* α-nickel(II) sulfide (space group P6₃/mmc): r²SCAN electron band mass 0.77 m_e
* monoclinic Sr₂CaUN₄ (space group P2/m): r2SCAN shifted to the HSE06 gap n(589 nm) at 52° from the a axis 2.59, n at 589 nm along the indicatrix axis 34° from the crystallographic c axis 2.74, real part of the refractive index for E ∥ b at 589 nm 2.80
* tetragonal CuAu₅Bi (space group P4/mmm): r²SCAN ε2^inter(0.5 eV) 102, ε2^inter(0.75 eV) 62, ε2^inter(1 eV) 39, ε2^inter(1.25 eV) 27, ε2^inter(1.5 eV) 18, ε2^inter(2 eV) 14
* orthorhombic Mg₂Au₃ (space group Fdd2): r²SCAN ΔHf -0.50 eV per atom
* 3R-niobium diselenide: r2SCAN+rVV10 (remark: metallic, and in good metals electrons carry most of the heat) ratio of bulk modulus to shear modulus 1.73, speed of sound (longitudinal) 3.58 km s⁻¹, transverse elastic wave velocity vt 2.04 km s⁻¹, average elastic wave velocity vm 2.27 km s⁻¹, Debye temp. 240 K, lower limit of lattice thermal conductivity 0.54 W m⁻¹ K⁻¹; vs experimental value: NbSe2 (P63/mmc): Debye temperature = 210 K
* orthorhombic Sr₆CaSn₃N₂ (space group Cmmm): r²SCAN σ_abs/V for a small spherical nanoparticle in water at λ = 400–700 nm 13 μm²/μm³, σ_abs/V for a small spherical nanoparticle in water at λ = 700–1350 nm 4.2 μm²/μm³
* trigonal CaPbMo₂O₈ (space group P3̄m1): r²SCAN cell volume per atom 17.9 Å³/atom
* tetragonal K₂ScSi₄O₁₀F (space group I4/m): HSE06 calculated Eg 6.56 eV
* ZrMoAl (space group Imma): r²SCAN elastic constant C44 92.1 GPa, elastic constant C55 80.2 GPa, elastic constant C66 70.4 GPa
* MgPdPtGa (space group F-43m): r²SCAN 4p orbital population per Ga atom (occupied states) 2.6, centroid of the occupied Ga 4p PDOS (EF = 0) -4.05 eV
* hexagonal K₂S (potassium sulfide) (space group P6₃/mmc): r2SCAN+rVV10 bulk modulus B 24 GPa
* orthorhombic SrPtGa₃ (space group Cmcm): r²SCAN ε2^inter(3 eV) 11, ε2^inter(5 eV) 6.5
* orthorhombic CsCuBr₃ (cesium copper tribromide) (space group C222₁): r2SCAN+rVV10 shortest Cu–Br bond length 2.39 Å, shortest Cs–Br bond length 3.63 Å
* LiCr(PO4)(OH) (space group P-1): r2SCAN+U cell volume per atom 9.5 Å³/atom
* rhombohedral Y₄Pd₂Cu (space group R3̄m): r²SCAN shortest Y–Pd bond length 2.99 Å, shortest Y–Cu bond length 3.00 Å
* orthorhombic Li₅MnBr₈ (space group Cmmm): r2SCAN+U shifted to the HSE06 gap refractive index n (λ → ∞) 2.02, ion-clamped dielectric constant 4.08, optical constant n at 589 nm 1.68, double refraction at long wavelengths 0.247, birefringence at a wavelength of 589 nm 0.463, E_onset (direct absorption, α = 1/μm) 1.65 eV
* tetragonal LaSc₂Al₃ (space group P4/mmm): r²SCAN σ_abs/V for a small spherical nanoparticle in water at λ = 400–700 nm 14 μm²/μm³, σ_abs/V for a small spherical nanoparticle in water at λ = 700–1350 nm 3.6 μm²/μm³
* tetragonal CoFeAlO₄ (space group P4₁): r2SCAN+U shifted to the HSE06 gap calculated excess of the optical onset over the energy gap 0.08 eV, E_onset (direct absorption, α = 10/μm) 3.15 eV, optical absorption coefficient for vertical transitions at a wavelength of 589 nm 0.00 per μm, ideal solar cell efficiency η (thickness L = 0.5 μm, direct absorption) 10.2 %
* orthorhombic Y₃Zn₉Sn₂ (space group Immm): r²SCAN cell volume per atom 18.9 Å³/atom
* Tl2Cd3Cl8 (space group C2/m): r2SCAN+rVV10 hull distance 42 meV per atom, atomization energy per atom 2.83 eV per atom, ρ 4.51 g/cm3, formation energy with SOC -1.320 eV per atom
* RuIrGe2 (space group Pmc21): r²SCAN Vzz(Ru) 5.40 ×10²¹ V/m², electric field gradient asymmetry η at the ruthenium nucleus 0.86, absolute value of the nuclear quadrupole coupling constant of ruthenium 60.0 MHz, maximum ruthenium nuclear quadrupole resonance (NQR) frequency 16.2 MHz
* orthorhombic Sr₄PdZn₃ (space group Pmm2): r²SCAN (remark: metallic, and in good metals electrons carry most of the heat) ratio of bulk modulus to shear modulus 2.22, speed of sound (longitudinal) 3.19 km s⁻¹, transverse elastic wave velocity vt 1.69 km s⁻¹, average elastic wave velocity vm 1.89 km s⁻¹, Debye temp. 180 K, lower limit of lattice thermal conductivity 0.38 W m⁻¹ K⁻¹
* SrCu3Ga2 (space group Cmcm): r²SCAN cell volume per atom 17.6 Å³/atom
* hexagonal Zr₆PdTe₂ (space group P6̄2m): r²SCAN 5p orbital population per Te atom (occupied states) 4.2, centroid of the occupied Te 5p PDOS (EF = 0) -5.15 eV
* orthorhombic BaZn₅ (space group Cmcm): r²SCAN average net Bader charge per Ba atom 1.16 e, average net Bader charge per Zn atom -0.23 e
* Ir3Ge4 (space group C2/m): r²SCAN G 52.3 GPa, Young's modulus (Y) 140 GPa, Poisson's ratio ν 0.34, ρ 11.7 g/cm3, bulk modulus under hydrostatic loading 145 GPa, universal anisotropy index (5G_V/GR + KV/KR − 6) 1.9
* rhombohedral Cu₃ZnGe (space group R3̄m): r²SCAN spectral width of the hyperbolic regime 0.00 eV, avg. Im ε_inter for λ from 800 to 2500 nm 62
* Ti4Ni4Si7 (space group I4/mmm): r²SCAN density of states at the Fermi energy 0.51 per eV per atom
* trigonal Cs₃Er(AsO₄)₂ (space group P3̄m1): r²SCAN (remark: 4f levels left out) calculated Eg 4.80 eV
* trigonal Ba₃AgBi₂O₉ (space group P3̄m1): r²SCAN 6p orbital population per Bi atom (occupied states) 1.1, centroid of the occupied Bi 6p PDOS (EF = 0) -4.87 eV, 2p orbital population per O atom (occupied states) 5.1, centroid of the occupied O 2p PDOS (EF = 0) -2.64 eV
* orthorhombic Sr₆AgIn₅ (space group Cmmm): r²SCAN shortest Sr–Ag bond length 3.43 Å, shortest Sr–In bond length 3.44 Å
* monoclinic Ca₂Pd₂Zn₃ (space group C2/m): r²SCAN density of states at the Fermi energy 0.44 per eV per atom